alpha-quartz SiO2 [P3221], niobium at the silicon position, charge 0, spin 1/2, about C2 symmetry, nucleus: O with 2 Si at 1.62 Å, 3.49 Å from the atom with the most spin, mean of 2 alike
functional: HSE
isotropic hyperfine parameter a for ¹⁷O: -1.91 MHz
¹⁷O axial hyperfine parameter b with A∥ = a + 2b: -0.36 MHz
¹⁷O C_Q: -5.39 MHz
η_EFG: 0.28
site spin magnetisation (Voronoi-cell integration): 0.004 electrons
p-orbital spin population in the atom's PAW sphere: 0.001 electrons

the reaction Al(CH2CHCH2)Cl* → Al(CH2CHCH2)* + Cl* on Al/Ni-terminated NiAl(110)
functional: harmonic transition-state theory on optB88-vdW//rev-vdW-DF2
remark: the same calculation in rev-vdW-DF2 missed its lab check on barriers
log10(k_f/s⁻¹) at 200 °C: 5.3
log10(k_f/s⁻¹) at 300 °C: 6.7
log10(k_f/s⁻¹) at 400 °C: 7.6
common logarithm of the rate constant of the back reaction in s⁻¹ per site, at 300 °C and unit coverages: 11.4

hydrogen interstitial defect in a-In-Ga-O, In/Ga = 2/1
functional: DD-PBE0
remark: a learned potential made the glass; not checked against measurements
site-to-site spread (SD) of the lowest single-hop O–O proton transfer barrier, q = +1: 0.26 eV

wurtzite AlN alloyed with In at 16.7% of the cation sites, (0001) film at +1% biaxial strain, one quasi-random Al40In8N48 cell, uniform polarization reversal through the layered hexagonal structure
functional: r²SCAN
remark: not checked against measurements
ferroelectric switching barrier: 439.4 meV per formula unit
reaction energy of polarization switching, E_final − E_initial, without dopant rearrangement: 0.2 meV per formula unit
switched charge density along c divided by two (P_s): 125.6 μC/cm²

single magnesium atom substituted into the molybdenum lattice 3.0 Å beneath the (100) face
functional: BEEF-vdW on rescaled rev-vdW-DF2 geometries
remark: the same calculation in rev-vdW-DF2 missed its lab check on pure metals; reference state: run without spin, though it may be magnetic
segregation energy relative to the equivalent site 4.6 Å below the surface (negative if this site is favored): -0.57 eV

first intermediate in the aqueous cleavage of the Si-Si bond of Si(OH)3-SiH3 (a cluster model of silicon) by OH⁻, 3 further explicit waters, etchant at 1 mol/L, associative path; at this point: adduct
functional: B3LYP-D4/C-PCM
Si–Si distance to the leaving group: 2.371 angstrom

Σ11 (113)[1-10] symmetric tilt grain boundary in bcc Ta
functional: r²SCAN
nearest-neighbour Ta–Ta spacing (minimum): 2.55 angstrom

the reaction Mo(HN(CH3)2)(NH2)* → Mo(NH2)* + HN(CH3)2* on Mo/N-terminated β-Mo2N(001)
functional: RPBE//rev-vdW-DF2
forward activation barrier from the adsorbed reactant: 1.01 eV

polar orthorhombic Pca2₁ HfO2 with Al on an Hf site paired with a vacant O site at the 180° domain wall on (010), with the tetragonal pattern reversed and the polar layers in register, which is locally Pbca, charge +1, defect at (0, 0, 0) and (-0.25, -0.25, 0.25) of the non-polar parent's cell, 3-fold O site, one defect per 53 Å² of wall, wall moving with oxygen crossing the cation plane
functional: r²SCAN on r²SCAN+rVV10 geometries
remark: not checked against measurements; the wall slides freely from some places; a lower path may be missing; uncorrected for its images' field, which can attract the wall
highest overall energy barrier for domain-wall motion past the defect in the easier direction: 1.073 eV
overall activation energy for the domain wall to cross the defect, harder direction: 1.074 eV

Nb [Im-3m], Ru_i migration
functional: PBEsol on r²SCAN geometries
remark: not checked against measurements; activation energies built on it missed their lab check
migration energy for three-dimensional diffusion: 0.10 eV

gaseous SiPhF3, name: trifluoro(phenyl)silane
functional: ωB97M-V//ωB97X-D3(BJ)
remark: not checked against measurements; the ion is at best metastable
anion vertical electron detachment energy (VEDE): 0.25 eV

polar orthorhombic (Pca21) HfO2 with Sr on 6.25% of the cation sites and compensating vacancies on 3.12% of the O sites, (001) film at -2% biaxial strain, one quasi-random Hf30Sr2O62 cell, single domain, axis 1 the long one and 3 along the polarization as counted from fluorite
functional: GGA-PBEsol
remark: not checked against measurements
stiffness tensor element c44: 89 GPa
stiffness tensor element c55: 86 GPa
stiffness tensor element c66: 119 GPa

an isolated pair of neutral Ge and Tc atoms, lowest electronic state found, classical scattering by the repulsive part of the potential, by centre-of-mass energy
functional: scalar-relativistic CCSD(T)
remark: not checked against measurements; less sure, as one determinant describes the pair poorly
momentum-transport cross section for collisions at 100 eV: 4.35 Å²
momentum-transport cross section for collisions at 300 eV: 2.72 Å²
momentum-transport cross section for collisions at 1000 eV: 1.47 Å²

Mo2C [Pbcn], ruthenium impurity atoms dissolved, rich limits set by the pure elements or spontaneous vacancies, ignoring other compounds
functional: RPBE on r²SCAN geometries
remark: not checked against measurements; a lower, disordered structure isn't counted; this route is in doubt
Q_int (equilibrium, Mo-rich, from the most stable site): 5.13 eV
Q_int (equilibrium, C-rich, from the most stable site): 5.40 eV

amorphous form of InGaZnO4, O atom (neighbours Ga at 1.89 Å (which has 4 O), Ga at 1.91 Å (4 O), Zn at 2.08 Å (4 O), Zn at 2.14 Å (4 O); 2.8 Å from the defect) at an O vacancy (charge 0; the missing O was bonded to 2 Ga and 1 Zn; nearest metals Ga at 1.3 Å, Zn at 1.9 Å, Ga at 2.5 Å, Ga at 3.1 Å and Zn at 3.4 Å)
functional: LAK on r²SCAN geometries
remark: such values missed their lab check; a learned potential made the glass
¹⁷O C_Q: 3.90 MHz
quadrupolar asymmetry: 0.45

GaAs, calcium at the gallium position
functional: HSE
remark: a charge may not be stable; not checked against measurements
maximum stable charge state, q_max: 1 e

scission of surface-bound COOH into surface-bound CO and OH on Rh(111)
functional: r²SCAN+rVV10//rev-vdW-DF2
remark: not checked against measurements; the slab's lower magnetic state isn't used
reaction energy E_rxn, non-interacting separate adsorbates: -0.62 eV

gaseous Ti(OiPr)⁻, triplet, anion of: isopropoxotitanium
functional: PBE0-D3(BJ)//ωB97X-D3(BJ)
remark: the singlet is spin-contaminated, so the true gap is probably about twice this
E_el(S = 0) − E_el(S = 1): 0.38 eV

CH3NCCH2(ads) on IrSi(011) (b < a < c setting) with outermost Si layer
functional: detailed balance with unit sticking on rev-vdW-DF2
remark: this method missed its lab check on binding energies
log10 of the desorption rate constant in s⁻¹ at 200 °C: -8.2
log10 of the desorption rate constant in s⁻¹ at 300 °C: -3.5
log10 of the desorption rate constant in s⁻¹ at 400 °C: -0.2

intermediate of the gas-phase ligand exchange Cu(iPr-amd) + BH3 → CuH + BH2N(C(CH3)(NCH(CH3)2))(CH(CH3)2), singlet, with both the old and the new bonds; iPr-amd: N,N'-diisopropylacetamidinate
functional: PW6B95-D3(BJ)//ωB97X-D3(BJ)
remark: not checked against measurements
relative enthalpy ΔH at 298 K (isolated reactants taken as zero): -257.3 kJ/mol

amorphous In-Zn oxide (In:Zn = 1:3), Zn atom (neighbours O at 1.92, 1.97, 1.97 and 2.09 Å; nearest metal Zn at 2.89 Å; 2.38 Å from the defect) at interstitial H (charge 0; as H on metal; nearest metals Zn at 1.8 Å, Zn at 1.8 Å, Zn at 2.4 Å, Zn at 3.0 Å and Zn at 3.1 Å)
functional: r²SCAN
remark: a learned potential made the glass; the structure isn't a minimum in HSE06; the isotropic part lacks core polarization; this form is never the stable one in HSE06
A_iso(⁶⁷Zn): -11.3 MHz
principal value of A(⁶⁷Zn) with the smallest magnitude: -10.8 MHz
principal value of A(⁶⁷Zn) with the second-largest magnitude: -11.0 MHz
⁶⁷Zn HFC tensor principal value of greatest magnitude: -12.0 MHz

the gas-phase reaction GeH2Me2 → GeHMe2 + H
functional: a collision-limit estimate on PBE0-D3(BJ)
remark: not checked against measurements
log10 k_∞ (s⁻¹), upper bound, 200 °C: -20.8
log10 k_∞ (s⁻¹), upper bound, 300 °C: -14.1
log10 k_∞ (s⁻¹), upper bound, 400 °C: -9.5

wurtzite CoO(0001) with 5.7 bridging OH per nm² (a model of cobalt's native oxide), reaction MoO2Cl2 → MoO2Cl* + Cl* at a full inhibitor layer of acetic acid (bound by AcOH + OH* → C2H3O2* + H2O; 5.7 per nm²), 1.40 nm² cell, gas at 10 Pa
functional: transition-state theory on r²SCAN+rVV10
remark: not checked against measurements; from a constrained structure, not a true saddle; its electronic state is in doubt; other bonds change too; the product can fall back, so it assumes a further step that takes 1 s; with estimated vibrations
log10 of the net rate per site in s⁻¹ at 250 °C, ignoring competing reactions: -15.5
log10 of the net rate per site in s⁻¹ at 400 °C, ignoring competing reactions: -14.9
log10 of the net rate per site in s⁻¹ at 550 °C, ignoring competing reactions: -14.6

clean GaN(11-20), reaction N2H4(g) → N2H3* + H* (dissociative adsorption; N2H3 goes to the Ga atom and H to the N atom) at two bonded surface atoms (bare Ga and bare N), 1.14 nm² cell
functional: r²SCAN+rVV10
remark: charges from the smooth valence density
Bader atomic charge on the reacting Ga centre at the saddle point: 1.61 e
Bader atomic charge on the reacting H centre at the saddle point: 0.47 e

monoclinic HfO2 [P21/c], interstitial B, charge 0, spin 1/2, about C1 symmetry, nucleus: O with 1 B at 1.48 Å and 3 Hf at 2.10 to 2.21 Å, 1.48 Å from the atom with the most spin
functional: HSE
remark: this charge is never the stable one
isotropic hyperfine parameter a for ¹⁷O: -10.8 MHz
¹⁷O axial hyperfine parameter b with A∥ = a + 2b: -6.61 MHz
¹⁷O C_Q: -3.02 MHz
η_EFG: 0.21
site spin magnetisation (Voronoi-cell integration): 0.052 electrons
spin-up minus spin-down s occupation in the atom's PAW sphere: 0.001 electrons

aqueous cleavage of the Hf-O bond of Hf(OH)3-OY(OH)2(H2O) (a cluster model of doped or mixed HfO2) by F⁻, 3 further explicit waters, etchant at 1 mol/L, a path on which the metal first binds the new group
functional: ωB97M-V/SMD//B3LYP-D4
remark: this method missed its lab check; includes the metal's uptake of water; the metal may hold too few waters; forms with a further bridge, which can be much lower, were left out
E_el(reactant complex) − E_el(separated reactants): -149.0 kJ/mol
ΔE‡_el (separated reactants → TS1, Hf-F bond formation): -128.3 kJ/mol
electronic energy ΔE of the intact-bond intermediate with a new non-aqua ligand on the metal, measured from the isolated reactants: -198.4 kJ/mol
electronic energy of the hafnium–oxygen bond cleavage transition state (TS2) referenced to the infinitely separated reactants: -139.7 kJ/mol
electronic energy of the product complex relative to the isolated reactants: -142.0 kJ/mol

aqueous cleavage of the Sn-O bond of Sn(CH3)(OH)2-OSn(OH)2CH3 (a cluster model of a tin-oxo resist) by HF2⁻, 3 further explicit waters, etchant at 1 mol/L, a path on which the metal first binds the new group
functional: ωB97M-V/SMD//B3LYP-D4
remark: this method missed its lab check; in ωB97M-V/SMD it lies below a neighboring minimum, so is no barrier from that side; includes the metal's uptake of water; the metal may hold too few waters; forms with a further bridge, which can be much lower, were left out
relative Gibbs energy of TS1 (Sn-F bond forming and H transfer, 25 °C, separated reactants taken as zero): 7.5 kJ/mol

clean Si(001) 2×1, reaction 2 Sb (top layer) → Sb2(g) + a dimer vacancy (desorption of a group V dimer) at the two atoms of one dimer (bare Sb and bare Sb), 2.36 nm² cell
functional: r²SCAN+rVV10
remark: not checked against measurements; a spin crossing wasn't calculated; its electronic state is in doubt; no saddle was found
forward activation energy: 5.68 eV

BaTiO3 [P4mm], tetragonal perovskite structure, in tension along [110], other stresses relaxed
functional: r²SCAN
remark: this method missed its lab check; in r2SCAN the structure is unstable, or nearly so, even before it's strained; another distortion may set in much earlier; earlier instabilities weren't tested
ideal tensile strength (first maximum of the true stress): 51.5 GPa

amorphous TiO2, reaction Ti-O + NH3 → Ti-NH2 + H-O of one molecule with one Ti-O bond, at one 1.92 Å bond picked as typical, with the attacked Ti bonded to 6 O, and the leaving O to 3 Ti at angles of 97° and 155° to the bond
functional: rev-vdW-DF2 on r²SCAN+rVV10 geometries
remark: barely checked against measurements; a learned potential made the glass; other bonds change too; probably about 0.2 eV too low, to judge by coupled cluster on molecules; the search is unsure in glasses with a metal; the attacked bond doesn't fully break
transition-state energy relative to the gas-phase molecule and pristine glass: 2.22 eV
activation energy E_a from the lowest-energy pre-reaction state at the bond: 0.58 eV

interstitial O near the interface of amorphous Al2O3 on amorphous InGa3Zn2O8, 1.6 Å into the amorphous InGa3Zn2O8 from interface 2, bonded to 1 O at charge +2, bonded to 2 Ga + 1 Zn at charge -2, Fermi level at the VBM of amorphous InGa3Zn2O8, against O2 molecules
functional: r²SCAN
remark: one site in one model; not checked against measurements
E_f (q = +1): 0.00 eV
E_f (q = 0): 0.63 eV

rock-salt MgO with 4 Be for Mg in 16 formula units, one quasi-random cell, (111) film clamped to the lattice of NbN, space group P1, pseudocubic axes a ≤ b ≤ c
functional: LDA
remark: the same calculation in r2SCAN+rVV10 missed its lab check; the rock-salt cell is probably only metastable; the rock-salt cell is far from its ideal form; for one orientation of the dopants; r2SCAN+rVV10 missed a lab check of how strain shifts anatase's soft mode
soft TO mode frequency for E ∥ a: 656 1/cm
frequency of the b-polarised soft phonon: 239 1/cm
soft-mode wavenumber along c: 128 1/cm
proportion of the ionic dielectric response along a arising from the soft phonon: 0.12
Δε_soft/ε_ion along b: 0.08
relative weight of the soft mode in the phonon part of the permittivity (E ∥ c): 0.39